Calculated properties

Q: What does RPBE//r2SCAN+rVV10 give for a neutral Te atom on Si's site in bare Si(001)-2×1 in a supercell containing four dimers (1.18 nm² supercell) (remark: r2SCAN+rVV10 missed its lab check; includes a rearrangement of the surface)?
A: The E_seg, 9th → 1st (outermost) layer (negative if favorable) is -3.34 eV, the E_seg, 9th → 3rd layer, under a dimer row (negative if favorable) is -0.78 eV and the ΔE(9→4) under a dimer row, negative when favorable is -1.33 eV.